Simulation summary

Boltzmann equation in r²SCAN gives rhombohedral PtMgO3 (R3c) (temperature: 300) a mean lattice thermal conductivity in r2SCAN at 300 K of 39.6 W/(m K), a lattice thermal conductivity in its worst direction at 300 K by the Boltzmann equation in r2SCAN of 36.69 W/(m K), a ratio of the best direction's lattice thermal conductivity to the worst's at 300 K by the Boltzmann equation in r2SCAN of 1.24, a mean width of the phonons, as a share of their frequency, at 300 K by the Boltzmann equation in r2SCAN of 0.57 % and a share of the lattice thermal conductivity that is tunnelling between modes at 300 K by the Boltzmann equation in r2SCAN of 0.56 %.

r²SCAN+U gives Ag2TiO3 (Cmcm) a formation energy of -1.66 eV/atom.

r²SCAN+rVV10 predicts that CuMg2Se6 (Pbca) (remark: the magnetic order is undecided) has a magnetic moment of 0.02 μB/atom.

phonons at Γ and the response to a field (r²SCAN) predicts that tetragonal CdAg2SiTe4 (I-4) (temperature: 600, bands: hse06, carriers: holes, doping: 19) has a static permittivity, as AMSET was given it of 11.4 and a polar phonon's effective energy of 18 meV.

r²SCANh predicts that triclinic ordered Cs2Na0.125Li0.875TaO4 (P1) has a calculated band gap of 5.78 eV.

r²SCAN gives cubic Zr3CaN4 (Pm-3m) a density of 6.19 g/cm³, an energy above competing phases of 63 meV/atom, a cohesive energy of 6.59 eV/atom and a states at Fermi level of 0.20 per eV per atom.

r²SCAN predicts that the (11-20) surface plane of trigonal BiAlGaInSb2 (P3m1) has a surface energy of 0.47 J/m2.

r²SCANh predicts that La8(N3)N4F11 (C2/m) has an electronic permittivity of 3.48.

r²SCAN gives the (21-30) surface plane of hexagonal Pd5Ca (P6/mmm) a work function of 4.08 eV.

Ziman's formula (on r²SCAN's electron-phonon coupling, with PBEsol's spin-orbit correction) predicts that tetragonal HfSc4N5 (I4/m) (spin-orbit: if heavy) has a rise of the phonon-limited resistivity with temperature at 300 K in r2SCAN, with any correction for spin-orbit coupling of 0.538 % per K.

full matrix elements in PBEsol, on HSE06's bands predicts that tetragonal SnIn2ZnP4 (I-42m) has an electron mobility from full matrix elements of 4500 cm²/(V s).

r²SCAN gives orthorhombic RePr2C2 (Pnma) a density of 8.71 g/cm³, an energy above competing phases of -44 meV/atom and a states at Fermi level of 0.37 per eV per atom.

HSE06+D3 gives rhombohedral Ca2TeBr2 (R3m) (remark: without LO-TO splitting) a highest zone-center phonon of 253 cm-1.

r²SCAN+U predicts that tetragonal WOF2 (I4/mcm) (remark: the magnetic order is undecided) has a magnetic moment of 0.50 μB/atom.

r²SCAN+U, with HSE06's ε∞ predicts that triclinic Ti5Mn6Ge7O30 (P-1) has a highest vibration at Γ, with the longitudinal shift of 906 cm⁻¹ and a static birefringence of 2.95.

r²SCAN, with independent particles predicts that cubic Pd3Pb2O9 (I23) has a film's extinction coefficient k at 365 nm of 1.53 and a film's refractive index n at 365 nm of 3.01.